Computed values

Compound, System, Functional, Remark, Transition level above valence band of amorphous Si3N4 (0/-1) [eV]
O vacancy with added N near the interface of SiO2 on Si3N4, "in the amorphous Si3N4, 0.2 Å away from interface 1", TASK, one site in one model; the glass itself may hold the carrier; the same calculation in HSE06 missed its lab check, 0.72